* C$_{8}$H$_{23}$Cl$_{2}$N$_{3}$V in Cc: r2SCAN+rVV10 electron density of states mass 9.1 m_e, effective density of conduction states at 300 K 6.9e+20 per cm³, distance to the next conduction band of its spin 0.00 eV, distance to the conduction bottom of the other spin 0.52 eV, hole density of states mass 11 m_e, effective density of valence states at 300 K 9.8e+20 per cm³
* BaAuSbTe3 in P21/m: r2SCAN+rVV10 electron density of states mass 0.52 m_e, effective density of conduction states at 300 K 9.4e+18 per cm³, distance to the next conduction band 0.31 eV, hole mass 0.80 m_e, hole density of states mass 2.5 m_e, effective density of valence states at 300 K 9.7e+19 per cm³
* Bi2NiAlO6 in R3: r2SCAN+U electron density of states mass 5.2 m_e, effective density of conduction states at 300 K 2.9e+20 per cm³, distance to the next conduction band of its spin 3.27 eV, hole mass 3.7 m_e, hole density of states mass 6.8 m_e, effective density of valence states at 300 K 4.4e+20 per cm³
* Ca3AlP3 in P21/c: DFT (r2SCAN) electron density of states mass 0.97 m_e, effective density of conduction states at 300 K 2.4e+19 per cm³, distance to the next conduction band 0.00 eV, hole mass 0.76 m_e, hole density of states mass 0.89 m_e, effective density of valence states at 300 K 2.1e+19 per cm³
* BaTe in P63/mmc: r2SCAN+rVV10 electron density of states mass 1.1 m_e, effective density of conduction states at 300 K 3e+19 per cm³, distance to the next conduction band 1.24 eV, hole mass 0.72 m_e, hole density of states mass 1.1 m_e, effective density of valence states at 300 K 2.8e+19 per cm³
* MnBi2CeO6 in #146: r2SCAN+U electron density of states mass 34 m_e, effective density of conduction states at 300 K 5e+21 per cm³, distance to the next conduction band of its spin 0.15 eV, distance to the conduction bottom of the other spin 0.09 eV, hole mass 3.4 m_e, hole density of states mass 7.0 m_e
* Ag3InF8 in P1: DFT (r2SCAN) electron density of states mass 1.3 m_e, effective density of conduction states at 300 K 3.7e+19 per cm³, distance to the next conduction band of its spin 0.41 eV, hole mass 2.0 m_e, hole density of states mass 3.7 m_e, effective density of valence states at 300 K 1.8e+20 per cm³
* FrLiZnPo$_{2}$ in I-4m2: r2SCAN+rVV10 electron density of states mass 0.11 m_e, effective density of conduction states at 300 K 8.9e+17 per cm³, distance to the next conduction band 1.66 eV, hole mass 0.76 m_e, hole density of states mass 1.9 m_e, effective density of valence states at 300 K 6.6e+19 per cm³
* TlIrCl$_{6}$ in R-3m: r2SCAN+rVV10 electron density of states mass 3.6 m_e, effective density of conduction states at 300 K 1.7e+20 per cm³, distance to the next conduction band 1.38 eV, hole mass 3.7 m_e, hole density of states mass 8.5 m_e, effective density of valence states at 300 K 6.2e+20 per cm³
* Ag$_{3}$(SO$_{4}$)F in P-43m: DFT (r2SCAN) electron density of states mass 0.43 m_e, effective density of conduction states at 300 K 7.2e+18 per cm³, hole mass 1.6 m_e, hole density of states mass 3.1 m_e, effective density of valence states at 300 K 1.4e+20 per cm³, distance to the next valence band 0.12 eV
* β-K2SO4-type dicesium zinc tetrachloride: r2SCAN+rVV10 electron density of states mass 0.43 m_e, effective density of conduction states at 300 K 7e+18 per cm³, distance to the next conduction band 0.72 eV, hole mass 1.9 m_e, hole density of states mass 3.3 m_e, effective density of valence states at 300 K 1.5e+20 per cm³
* C$_{7}$H$_{8}$BiBr$_{3}$Te in P2$_{1}$/c: r2SCAN+rVV10 electron density of states mass 2.5 m_e, effective density of conduction states at 300 K 9.8e+19 per cm³, distance to the next conduction band 0.00 eV, hole mass 9.6 m_e, hole density of states mass 11 m_e, effective density of valence states at 300 K 8.6e+20 per cm³